Calculated properties

According to PBE, ordered Sn$_{0.2}$Si$_{0.8}$C (space group I-4m2, tetragonal) has an a of 3.187 Å and a c of 22.70 Å.